Computed values

Crystal & Symmetry & Functional & Volume [Å³/atom] \\
\hline
KCaCoH$_6$ & #216 & r2SCAN & 10.8 \\